First-principles data

CuTe (copper(II) telluride) [P4/nmm] / r2SCAN+rVV10 / E_exf: 21.8 meV Å⁻² / E_exf: 79 meV atom⁻¹ / Fermi-level DOS of the isolated layer: 0.40 per eV per atom / work function of the layer: 5.02 eV / monolayer thickness t (top to bottom atomic plane): 3.67 Å
CdI [P3̄m1] / r2SCAN+rVV10 / E_exf: 12.2 meV Å⁻² / E_exf: 48 meV atom⁻¹ / interlayer binding energy for an energetically more favourable stacking: 12.5 meV Å⁻²
O₈Pt₃Zn [R3̄m] / r2SCAN+rVV10 / E_exf: 27.5 meV Å⁻² / E_exf: 77 meV atom⁻¹ / interlayer binding energy for an energetically more favourable stacking: 28.4 meV Å⁻² / Fermi-level DOS of the isolated layer: 0.35 per eV per atom
ClH₂O₂Tm [P2₁/m] / r2SCAN+rVV10 (remark: 4f levels left out) / E_exf: 50.4 meV Å⁻² / E_exf: 90 meV atom⁻¹ / monolayer ionization potential: 7.59 eV / single-layer electron affinity: 2.60 eV / monolayer thickness t (top to bottom atomic plane): 5.27 Å
AlPS₄ (aluminium thiophosphate) [P2₁/c] / r2SCAN+rVV10 / E_exf: 14.5 meV Å⁻² / E_exf: 56 meV atom⁻¹ / monolayer ionization potential: 6.38 eV / single-layer electron affinity: 3.56 eV / monolayer thickness t (top to bottom atomic plane): 3.38 Å
CoPt₂Se₆ [C2/m] / r2SCAN+rVV10 / E_exf: 28.4 meV Å⁻² / E_exf: 108 meV atom⁻¹ / interlayer binding energy for an energetically more favourable stacking: 37.2 meV Å⁻² / Fermi-level DOS of the isolated layer: 0.39 per eV per atom / work function of the layer: 5.70 eV
F₆Hg₂K [C2/m] / r2SCAN+rVV10 / E_exf: 26.0 meV Å⁻² / E_exf: 91 meV atom⁻¹ / Fermi-level DOS of the isolated layer: 0.24 per eV per atom / work function of the layer: 7.20 eV / monolayer thickness t (top to bottom atomic plane): 3.35 Å
C₈H₁₈Cd₂Cl₄N₂O₆ [P2₁/c] / r2SCAN+rVV10 / E_exf: 31.8 meV Å⁻² / E_exf: 41 meV atom⁻¹ / monolayer ionization potential: 6.86 eV / single-layer electron affinity: 2.16 eV / monolayer thickness t (top to bottom atomic plane): 9.60 Å
Bi₂CaO₄ [R3̄m] / r2SCAN+rVV10 / E_exf: 17.5 meV Å⁻² / E_exf: 33 meV atom⁻¹ / interlayer binding energy for an energetically more favourable stacking: 22.2 meV Å⁻²
BaMgRhSr [R3m] / r2SCAN+rVV10 / E_exf: 31.3 meV Å⁻² / E_exf: 139 meV atom⁻¹ / Fermi-level DOS of the isolated layer: 0.52 per eV per atom / vacuum level shift ΔE_vac across the layer: 0.02 eV / net magnetic moment of the monolayer: 0.24 μB per formula unit
O₃SbTl [R3̄] / r2SCAN+rVV10 / E_exf: 17.1 meV Å⁻² / E_exf: 42 meV atom⁻¹ / monolayer ionization potential: 5.97 eV
Cl₂Gd₂Ge [P3̄m1] / r2SCAN+rVV10 / E_exf: 13.8 meV Å⁻² / E_exf: 41 meV atom⁻¹ / monolayer ionization potential: 4.52 eV / single-layer electron affinity: 4.13 eV / monolayer thickness t (top to bottom atomic plane): 6.41 Å
HHfISe [R3m] / r2SCAN+rVV10 / E_exf: 24.6 meV Å⁻² / E_exf: 71 meV atom⁻¹ / interlayer binding energy for an energetically more favourable stacking: 25.2 meV Å⁻² / vacuum level shift ΔE_vac across the layer: 1.72 eV
AlCu₂Sr₂ [R3̄m] / r2SCAN+rVV10 / E_exf: 40.0 meV Å⁻² / E_exf: 125 meV atom⁻¹ / interlayer binding energy for an energetically more favourable stacking: 49.9 meV Å⁻² / Fermi-level DOS of the isolated layer: 0.58 per eV per atom / work function of the layer: 3.00 eV
Y(OH)2I [P21/m] / r2SCAN+rVV10 / E_exf: 24.1 meV Å⁻² / E_exf: 48 meV atom⁻¹ / monolayer ionization potential: 5.96 eV
CrGeSe₄ [C2/m] / r2SCAN+rVV10 / E_exf: 20.4 meV Å⁻² / E_exf: 75 meV atom⁻¹ / interlayer binding energy for an energetically more favourable stacking: 21.6 meV Å⁻² / Fermi-level DOS of the isolated layer: 0.36 per eV per atom / work function of the layer: 6.10 eV
ZrNI (zirconium nitride iodide) [Pmmn] / r2SCAN+rVV10 / E_exf: 15.6 meV Å⁻² / E_exf: 40 meV atom⁻¹ / monolayer ionization potential: 6.20 eV / single-layer electron affinity: 4.44 eV
BSe (boron monoselenide) [Fmm2] / r2SCAN+rVV10 / E_exf: 16.2 meV Å⁻² / E_exf: 37 meV atom⁻¹ / interlayer binding energy for an energetically more favourable stacking: 17.2 meV Å⁻² / monolayer ionization potential: 5.88 eV
Y₂C (yttrium hypocarbide) [P3̄m1] / r2SCAN+rVV10 / E_exf: 113.7 meV Å⁻² / E_exf: 429 meV atom⁻¹ / interlayer binding energy for an energetically more favourable stacking: 119.1 meV Å⁻² / Fermi-level DOS of the isolated layer: 1.01 per eV per atom / work function of the layer: 3.67 eV
BiGaO₃ [R3̄] / r2SCAN+rVV10 / E_exf: 19.6 meV Å⁻² / E_exf: 45 meV atom⁻¹ / monolayer ionization potential: 4.96 eV
MnNbTe₄ [P2/m] / r2SCAN+rVV10 / E_exf: 22.6 meV Å⁻² / E_exf: 98 meV atom⁻¹ / interlayer binding energy for an energetically more favourable stacking: 23.0 meV Å⁻² / Fermi-level DOS of the isolated layer: 0.35 per eV per atom / work function of the layer: 4.94 eV
AlNi₅Te₂ [I4/mmm] / r2SCAN+rVV10 / E_exf: 26.2 meV Å⁻² / E_exf: 43 meV atom⁻¹ / Fermi-level DOS of the isolated layer: 0.33 per eV per atom / work function of the layer: 4.42 eV / monolayer thickness t (top to bottom atomic plane): 6.86 Å
Pt2Bi3Te [P-3m1] / r2SCAN+rVV10 / E_exf: 52.3 meV Å⁻² / E_exf: 249 meV atom⁻¹ / Fermi-level DOS of the isolated layer: 0.34 per eV per atom / work function of the layer: 3.96 eV / monolayer thickness t (top to bottom atomic plane): 2.83 Å
Sn3Te4 [C2/m] / r2SCAN+rVV10 / E_exf: 21.6 meV Å⁻² / E_exf: 49 meV atom⁻¹ / Fermi-level DOS of the isolated layer: 0.40 per eV per atom / work function of the layer: 4.97 eV / monolayer thickness t (top to bottom atomic plane): 10.98 Å